At the GAM level, a (001)-oriented surface of TaNi4P2 (P4_2/mnm) (d_slab = 8.7 Å) (remark: doubtful: it includes the strain energy of another functional's geometry) shows a specific surface energy of 2.13 J m⁻².
At the PBEsol level, a (100)-oriented surface of SrTe2 (I4/mcm) (d_slab = 6.9 Å) shows a specific surface energy of 0.46 J m⁻².
According to HSE06, the (001) surface of Sc2InN (Cmcm) (11.2 Å film) (remark: doubtful: it includes the strain energy of another functional's geometry) has a specific surface energy of 1.04 J m⁻².
At the PET-OMat-S (machine-learned potential) level, a (110)-oriented surface of La5PtZn4 (P4/mmm) (d_slab = 10.5 Å) shows a specific surface energy of 0.62 J m⁻².
According to optPBE-vdW, a (11-20)-oriented surface of La2Pd2SiAs (P-6m2) (d_slab = 4.3 Å) (remark: doubtful: it includes the strain energy of another functional's geometry) has a specific surface energy of 1.23 J m⁻².
According to PET-OMat-S (machine-learned potential), a (100)-oriented surface of CsRbTlSb (Imm2) (d_slab = 6.9 Å) has a specific surface energy of 0.20 J m⁻².
At the r2SCAN level, the (10-10) surface of YZn2Ga (P63/mmc) (3.7 Å film) shows a specific surface energy of 1.50 J m⁻².
At the HSE06 level, a (110)-oriented surface of Sc4TiIr5 (P4/mmm) (d_slab = 6.5 Å) (remark: doubtful: it includes the strain energy of another functional's geometry) shows a specific surface energy of 2.15 J m⁻².
According to r2SCAN+D3(BJ)-ATM, a (11-20)-oriented surface of SrZn2F6 (P-31m) (d_slab = 5.3 Å) has a specific surface energy of 0.60 J m⁻².
At the r2SCAN level, a (100)-oriented surface of LaZr2Ga2 (I4/mmm) (d_slab = 6.4 Å) shows a specific surface energy of 1.51 J m⁻².
According to HSE06, a (10-10)-oriented surface of Sc3AgAl3Ge2 (P-62m) (d_slab = 11.7 Å) (remark: doubtful: it includes the strain energy of another functional's geometry) has a specific surface energy of 1.15 J m⁻².
At the PET-OMat-S (machine-learned potential) level, the (100) surface of Nb5Pd2 (I4/mmm) (8.2 Å film) shows a specific surface energy of 2.19 J m⁻².
According to vdW-DF-C09, a (110)-oriented surface of MgZrRhIn (F-43m) (d_slab = 4.6 Å) (remark: doubtful: it includes the strain energy of another functional's geometry) has a specific surface energy of 1.59 J m⁻².
At the HSE06 level, a (100)-oriented surface of BaIrRhP2 (I-4m2) (d_slab = 5.9 Å) (remark: doubtful: it includes the strain energy of another functional's geometry) shows a specific surface energy of 1.10 J m⁻².
At the SCAN+rVV10 level, the (100) surface of HfZrSn2S8 (I-4m2) (4.2 Å film) (remark: doubtful: it includes the strain energy of another functional's geometry) shows a specific surface energy of 0.42 J m⁻².
According to rMS-RPBEl, a (10-10)-oriented surface of BaAu2Sn (R-3m) (d_slab = 8.2 Å) (remark: doubtful: it includes the strain energy of another functional's geometry) has a specific surface energy of 0.52 J m⁻².
According to HSE06, the (110) surface of rutile MoO2 (P42/mnm) (6.9 Å film) (remark: doubtful: it includes the strain energy of another functional's geometry) has a specific surface energy of 1.20 J m⁻².
According to r2SCAN, a (100)-oriented surface of W2Mo8Cr (C2/m) (d_slab = 7.6 Å) has a specific surface energy of 3.73 J m⁻².
According to PBEsol, a (10-10)-oriented surface of CaBi (P6_3/mmc) (d_slab = 16.8 Å) has a specific surface energy of 0.57 J m⁻².
At the HSE06 level, the (11-20) surface of In3Te (R-3m) (8.2 Å film) (remark: doubtful: it includes the strain energy of another functional's geometry) shows a specific surface energy of 0.28 J m⁻².
According to r2SCAN+SOC, the (010) surface of Ba6Mg2In (Fmmm) (14.9 Å film) (remark: doubtful: it includes the strain energy of another functional's geometry) has a specific surface energy of 0.25 J m⁻².
At the r2SCAN level, the (010) surface of Ti2W (P21/m) (8.9 Å film) shows a specific surface energy of 2.22 J m⁻².
According to PBEsol, a (100)-oriented surface of BaMgO2 (P4/nmm) (d_slab = 7.8 Å) has a specific surface energy of 0.89 J m⁻².
According to MACE-MPA-0 (machine-learned potential), a (010)-oriented surface of In3PSb2 (Cm) (d_slab = 20.1 Å) has a specific surface energy of 0.41 J m⁻².
According to r2SCAN, the (100) surface of TaMo (P4/nmm) (9.6 Å film) has a specific surface energy of 3.51 J m⁻².
According to BEEF-vdW, a (010)-oriented surface of La2YRhPd2Sn3 (Amm2) (d_slab = 13.1 Å) (remark: doubtful: it includes the strain energy of another functional's geometry) has a specific surface energy of 1.07 J m⁻².
According to optB88-vdW, the (110) surface of Hf3ZrPd2 (P4mm) (9.3 Å film) (remark: doubtful: it includes the strain energy of another functional's geometry) has a specific surface energy of 2.08 J m⁻².
According to PBEsol, a (10-10)-oriented surface of SrIn5 (P6/mmm) (d_slab = 9.0 Å) has a specific surface energy of 0.66 J m⁻².
At the r2SCAN level, a (0001)-oriented surface of Co (R-3m) (d_slab = 22.6 Å) shows a specific surface energy of 2.26 J m⁻². As measured, Co (phase not stated) has a mean surface energy of 1.95 J/m² (at melting point).
According to optB88-vdW, a (11-20)-oriented surface of Y3C (R-3m) (d_slab = 7.1 Å) (remark: doubtful: it includes the strain energy of another functional's geometry) has a specific surface energy of 1.19 J m⁻².
According to HSE06, a (110)-oriented surface of Mn3Fe3Ni4 (P4/mmm) (d_slab = 3.5 Å) (remark: doubtful: it includes the strain energy of another functional's geometry) has a specific surface energy of 1.03 J m⁻².
At the MS0 level, a (11-20)-oriented surface of La3Bi2Te (P-3m1) (d_slab = 9.2 Å) (remark: doubtful: it includes the strain energy of another functional's geometry) shows a specific surface energy of 0.86 J m⁻².